Formula & Space group & System & Functional & Remark & Result \\
\hline
nickel disilicide & Fm$\bar{3}$m, no. 225 & rhodium diffusion by exchange with a vacancy, replacing nickel, with a nickel-site vacancy as its partner & RPBE on r2SCAN geometries & the same calculation in r2SCAN missed its lab check; an upper bound & activation energy of diffusion at a fixed vacancy concentration 3.58 eV \\
Pca2₁ ZrO$_{2}$ with 6.25% Ta on cation sites and 3.12% N on anion sites & - & zero external stress, single Zr$_{30}$Ta$_{2}$O$_{62}$N$_{2}$ SQS cell, concerted ferroelectric switching via tetragonal geometry & r2SCAN+rVV10 & not checked against measurements & energy barrier for polarization reversal 42.9 meV per formula unit; energy offset of the reversed-polarization state from the starting state, without dopant migration 1.0 meV per formula unit; half of the polarisation reversal 2P_s along the c-axis 53.2 μC/cm2 \\
t-HfO$_{2}$:Be (P42/nmc) with 3.12% Be on the cation sublattice and 1.56% charge-compensating V_O on the O sublattice & - & polar-phase (111) in-plane lattice, ε$_{∥}$ = -2%, this phase in its lowest-energy epitaxial orientation, single quasirandom Hf$_{31}$BeO$_{63}$ supercell & r2SCAN & the same calculation in r2SCAN+rVV10 missed its lab check; the tetragonal cell is distorted, and is tetragonal only on average & energy relative to the polar orthorhombic Pca2_1 film 0.9 meV per formula unit \\
α-cristobalite SiO$_{2}$(101) slab with 4.9 single Si–OH groups per square nanometer of surface & - & reaction O-WF5* + H2Se → O-WF4(SeH)* + HF (co-reactant's ligand exchange; following O-H* + WF6 → O-WF5* + HF; the grafted W is bonded to one O of the surface), simulation box cross-sectional area: 1.63 nm2 & rev-vdW-DF2//r2SCAN+rVV10 & r2SCAN+rVV10 missed its lab check on barriers; a higher saddle may lie on the way & E$_{a}$ (from the adsorbed state) 0.93 eV; transition-state energy relative to the separated reactants 0.53 eV; reverse barrier from the adsorbed products 0.43 eV; maximum rise in energy from any state to a later one on the full reaction and desorption profile 0.96 eV \\
the reaction Mo(CH2CHCH2)Cp(CO)2* → MoCp(CO)2* + CH2CHCH2* on Mo(110) precovered with 4.6 O per nm² & - & 1.75 nm² cell & r2SCAN+rVV10//rev-vdW-DF2 & the same calculation in rev-vdW-DF2 missed its lab check on clean surfaces' barriers & activation barrier relative to the adsorbed reactant 0.53 eV \\
tungsten & Im$\bar{3}$m, no. 229 & periodically ordered alloy containing 1 Nb_W per 16 W lattice sites, neutral W$_{15}$Nb supercell, space group Pm-3m, uniaxial tension along [100], transverse stresses relaxed & PBEsol & - & true stress σ at a tensile strain of 1% 4.09 GPa; true stress σ at a tensile strain of 2.5% 9.90 GPa; true stress σ at a tensile strain of 5% 18.1 GPa; true stress σ at a tensile strain of 7.5% 24.2 GPa; true stress σ at a tensile strain of 10% 28.3 GPa; true stress σ at a tensile strain of 12.5% 29.7 GPa \\
aqueous cleavage of the Si-C bond of Si(OH)2-CH2 in the ring Si(OH)2CH2(SiH2CH2) (a cluster model of SiC or SiCO) by HF & - & explicit solvation by 3 further H2O, 1 mol dm⁻³ etchant, by an associative mechanism & PBE0-D3(BJ)/SMD//B3LYP-D4 & this method missed its lab check & overall free-energy barrier ΔG‡ (25 °C, largest climb from the reactants or any earlier minimum) 95.2 kJ/mol; common logarithm of the transition-state theory (TST) rate per bond per second in 1 molar etchant at 25 °C -3.9 \\
monoclinic hafnium oxide & - & carbon–tin defect pair (CO–SnHf), most stable configuration of each charge state & HSE06 & not checked against measurements & ΔV$_{rel}$ (q = -2, E$_{F}$ = E$_{V}$) 10.0 Å^3; defect relaxation volume in charge state -2 at E$_{F}$ = E$_{CBM}$ 9.9 Å^3; formation energy shift per percent of tensile biaxial (001) strain, q = -2, at E$_{F}$ = E$_{V}$ -151 meV/%; strain sensitivity of the charged-state formation energy at the VBM, q = -2, uniaxial tensile stress along [100], signed per unit tensile strain -143 meV/% \\
a-InGaO (In:Ga = 3:1) & - & O atom (bonded to 2 In and 1 Ga; 3.63 Å from the defect) at an O vacancy holding one H (charge +1; as H on metal; the missing O was bonded to 4 In; nearest metals In at 2.0 Å, In at 2.2 Å, In at 2.4 Å, In at 2.6 Å and In at 3.3 Å) & LAK on r2SCAN geometries & such values missed their lab check; a learned potential made the glass & oxygen-17 quadrupolar coupling C_Q 4.29 MHz \\
cubic Y2O3 & Ia-3 & Ti migration by the interstitial mechanism, path: the lowest for long-range travel, charge +4 & PBEsol & depends on the cell's size; not checked against measurements & lowest eigenvalue of the saddle-point elastic dipole tensor relative to the orientation-averaged ground state (positive for lattice expansion) -13.8 eV; ΔP$_{2}$ (ΔP$_{1}$ ≤ ΔP$_{2}$ ≤ ΔP$_{3}$), principal values of the saddle-point elastic dipole minus the orientation-averaged ground-state dipole, positive = expansive -0.5 eV; largest principal value of the saddle-point elastic dipole tensor relative to the orientationally averaged ground-state dipole tensor (positive for lattice expansion) 12.6 eV \\
a-Al$_{2}$O$_{3}$ (7.2 OH/nm²) & - & C atom (bonded to 3 H and C; one of 3 alike) of intact adsorbed tBuOH, at a coverage of 0.90/nm² & HSE06 ΔSCF on r2SCAN+rVV10 geometries & not checked against measurements; one small patch, and a learned potential made the glass; the surface is metastable, as it has a lower form & core-level C 1s binding-energy shift (relative to C bonded to 3 H and C in gaseous tBuOH) 0.28 eV \\
rutile titanium dioxide & - & vanadium substituting for titanium, overall spin moment 0 μB when the defect charge is +1, 1 μB when it is 0 & DD-r2SCAN + one-dimensional multiphonon theory with HSE06 coupling & depends on the cell's size; from an extrapolated curve; other routes probably dominate; such values missed their lab check badly, and real capture can be far faster & direct multiphonon-emission cross section for conduction-band electron capture at room temperature, q = +1 1.6e-16 cm² \\
copper dialuminide & I4/mcm, no. 140 & osmium diffusion by exchange with a vacancy, replacing aluminum, with an aluminum-site vacancy as its partner & RPBE on r2SCAN geometries & not checked against measurements & vacancy–solute binding energy, positive for attraction 0.23 eV \\
six-coordinate site of α-AlF$_{3}$(01$\bar{1}$2) & - & ligand transfer F* + Si(CH3)3(NMe2) → NMe2* + SiF(CH3)3, which hands NMe2 to a top Al atom (originally bonded to 6 F), periodic surface cell, 1.92 nm² in area & r2SCAN+rVV10 & - & transition-state Bader charge of the reacting Al atom 2.63 e; transition-state Bader charge of the reacting F atom -0.91 e; transition-state Bader charge of the reacting Si atom 2.90 e; transition-state Bader charge of the reacting N atom -1.35 e \\
h-BN & P63/mmc & Al on B's site next to N on B's site, at the measured lattice, charge -1, spin 1/2, about C1 symmetry, nucleus: N with 3 B at 1.44 to 1.50 Å, 1.5 Å from the atom with the most spin & HSE06 & this charge is never the stable one; a lower, rearranged state exists & smallest-magnitude principal value of the ¹⁴N hyperfine tensor 21.1 MHz; ¹⁴N principal hyperfine coupling constant (middle by magnitude) 21.5 MHz; ¹⁴N hyperfine A-tensor eigenvalue with the largest absolute value 33.5 MHz; core-polarization contribution to the ¹⁴N isotropic hyperfine coupling constant -3.25 MHz \\
4H-SiC & P63mc & Cl on C's site next to interstitial F, on the hexagonal site of C, net spin 1 μB at charge +1 and 0 μB at charge 0 & HSE06 & such values missed their lab check & PL FWHM (0 K, hole capture, initial charge 0) 0.44 eV \\
Al$_{0.75}$Sc$_{0.25}$N:Zn,Zr (2.08 and 2.08 cat%, respectively), layered hexagonal structure with the layers fixed flat & - & cell and ions relaxed to zero stress, single Al$_{34}$Sc$_{12}$ZrZnN$_{48}$ SQS cell & HSE06 on r2SCAN+rVV10 geometries & not checked against measurements & ΔE vs. wurtzite (B4) 109.3 meV per formula unit \\
chlorine incorporated in place of oxygen in an amorphous Ga-Zn-O network (Ga-to-Zn ratio of 1 to 5) & - & site: O, original bonds: O–Ga 1.80 Å, O–Ga 1.82 Å, O–Zn 1.96 Å & HSE06 (relaxed in HSE06) & a learned potential made the glass; not checked against measurements; one site in one model; one of its charges may have a lower form; the ion has left its site, so it's more like an interstitial near a neutral vacancy; includes a lasting rearrangement of the glass & E$_{CBM}$ - E(+1/-1) -0.46 eV \\
an extra Ti atom in amorphous Si2N2O & - & charge +1, Fermi level at mid-gap, mean over cells' lowest sites & HSE06 on r2SCAN geometries & not checked against measurements; a learned potential made the glass; the guest binds to a flaw of the glass in some cells; the glass settled further in some cells & E$_{sol}$ vs. isolated Ti atom -5.24 eV \\
an extra Ta atom in amorphous TiN & - & relaxed from the largest voids, mean over sites & PBEsol on r2SCAN geometries & the same calculation in r2SCAN missed its lab check; a learned potential made the glass; a lower path may be missing; an estimate, as the glass settled further at some sites; single hops understate the barrier to diffusion & transition-state solution energy for the easiest hop, relative to bulk tantalum 1.62 eV \\
a-GaZnO (Ga:Zn = 5:1) & - & Zn atom (bonded to 5 O; to 4 O without the defect; 3.73 Å from the defect) at an O vacancy with one H 2.9 Å away (charge -1; as H on metal; the missing O was bonded to 3 Ga; the metals nearest to the vacant site are Ga at 1.5 Å, Ga at 1.6 Å, Ga at 2.1 Å, Ga at 3.1 Å and Ga at 3.5 Å) & HSE06 on r2SCAN geometries & such values missed their lab check; a learned potential made the glass; metals trap two of the electrons & QCC C_Q for Zn-67 12.3 MHz \\
otherwise clean InN(11$\bar{2}$0) surface & - & reaction H2(g) + C2H5* → H* + C2H6(g) (exchange with a surface group; the molecule's H atom bonds to the surface group's C atom, and the rest of the molecule stays on the surface) at a surface In atom, H* on an N next to the site, 1.40 nm² cell & rev-vdW-DF2//r2SCAN+rVV10 & not checked against measurements & activation barrier from the adsorbed state 1.44 eV; transition-state energy relative to the separated reactants 1.35 eV; reverse barrier from the adsorbed products 1.81 eV; maximum uphill energy along the full pathway through desorption, from any state to any later one 1.44 eV \\
amorphous In-Ga-Zn-O (In:Ga:Zn = 1:3:2) & - & O atom (bonded to 3 Ga; 2.24 Å from the defect) at interstitial H (charge -1; as a hydroxyl; nearest metals Zn at 2.7 Å, Ga at 2.7 Å, Ga at 2.9 Å, In at 2.9 Å and Ga at 3.2 Å) & r2SCAN & not checked against measurements; a learned potential made the glass; metals trap two of the electrons, and in HSE06 such forms are almost never as stable as charge +1; without the cell's charged background, about 0.2 eV higher per unit of positive charge; with the core hole its sign may differ & initial-state O 1s binding energy relative to the average for oxygen in the defect-free film -0.23 eV; initial-state O 1s core-level binding energy shift relative to the same atom in the defect-free structure 0.10 eV \\
adsorbate-free Pd(111) & - & O atom (bonded to H and C, and to Pd of the surface) of intact adsorbed MeOH, at a coverage of 0.95/nm² & r2SCAN ΔSCF on r2SCAN+rVV10 geometries & - & O 1s core-level binding energy (CLBE, Fermi-level reference, aligned to one measured peak) 532.61 eV \\